Computed values

NbSe2, two-dimensional crystal, isotropic in-plane strain of +1.5%; GFN1-xTB (tight binding); lowest zone-centre optic mode frequency (negative when imaginary) 108.3 cm⁻¹
CsKPdF6 (F-43m); PET-OMAD-S+D3(BJ) (machine-learned potential); lowest zone-centre optic mode frequency (negative when imaginary) 62.53 cm⁻¹
Mo2Ni3Ag3 (Pm); PET-OMat-S (machine-learned potential); lowest zone-centre optic mode frequency (negative when imaginary) 64.93 cm⁻¹
Heusler MnFe2Si; DFT (PBEsol); lowest zone-centre optic mode frequency (negative when imaginary) 252.2 cm⁻¹
ReAg (Cmmm); DFT (r2SCAN); lowest zone-centre optic mode frequency (negative when imaginary) -39.33 cm⁻¹
TiN, +0.75% equibiaxial strain in (001); MEAM (force field); lowest zone-centre optic mode frequency (negative when imaginary) 436.7 cm⁻¹
rock-salt HfC (Fm-3m), -0.8% biaxial strain in the (001) plane; DFT (PBE); lowest zone-centre optic mode frequency (negative when imaginary) 413.9 cm⁻¹
NbMo2CN2 (P-6m2); PET-OMat-S (machine-learned potential); lowest zone-centre optic mode frequency (negative when imaginary) 161.3 cm⁻¹
wurtzite SiGe (P63mc), +2.4% biaxial strain in the (10-10) plane, other dimensions held; DFT (PBEsol); lowest zone-centre optic mode frequency (negative when imaginary) 72.14 cm⁻¹
half-Heusler TiPtGe (F-43m), +1.6% biaxial strain in the (001) plane; DFT (PBEsol); lowest zone-centre optic mode frequency (negative when imaginary) 191.1 cm⁻¹
ordered Sn0.5Ge0.5O2 (Cmmm), biaxially strained by +2% in the (001) plane, cell otherwise fixed; DFT (PBEsol); lowest zone-centre optic mode frequency (negative when imaginary) 135.0 cm⁻¹
nickeline (NiAs) (P6_3/mmc); DFT (PBEsol); lowest zone-centre optic mode frequency (negative when imaginary) 116.0 cm⁻¹
NaSr2SiI (P4mm), under uniaxial strain of +1% in the [001] direction; DFT (PBEsol); lowest zone-centre optic mode frequency (negative when imaginary) 42.82 cm⁻¹
BAs, two-dimensional crystal; DFT (r2SCAN); lowest zone-centre optic mode frequency (negative when imaginary) 195.1 cm⁻¹
Ga3Ge (C2/m); DFT-LDA; lowest zone-centre optic mode frequency (negative when imaginary) 10.32 cm⁻¹
InSb, biaxially strained by +2% in the (111) plane, cell otherwise fixed; DFT (PBE); lowest zone-centre optic mode frequency (negative when imaginary) 155.2 cm⁻¹